Computed values

Crystal  System  Method  Remark  Isotropic ¹⁷⁷Hf hyperfine coupling a [MHz]  Axial ¹⁷⁷Hf hyperfine coupling b (A∥ = a + 2b) [MHz]
m-hafnia  complex formed by a vacancy on the O sublattice and a Ba-for-Hf substitution, charge -3, spin 1/2, on the O site with 3 Hf at a mean 2.08 Å, about C1 symmetry, nucleus: Hf with 7 O at 2.11 to 2.24 Å, 3.23 Å from the atom with the most spin  PBEsol on HSE06 geometries  hardly checked against measurements for such a metal; the orbital term is left out, and may be large; the isotropic part lacks core polarization  -5.82  3.51